First-principles data

HSE06 ΔSCF gives a Ga atom (bonded to 4 N at 1.90 to 1.98 Å; 1.9 Å from the defect's centre; 1.6 Å into the GaN from the interface at the N face (000-1) of GaN) at an N dangling bond (backed by three Ga) (charge -1; 0.9 Å into the GaN from the interface at the N face (000-1) of GaN) in a stack of HfO2/GaN(0001) interface (remark: atoms' shifts narrowly missed their lab check; one small model of the interface) a Ga 2p core-level shift relative to the mean binding energy inside defect-free GaN of -0.68 eV.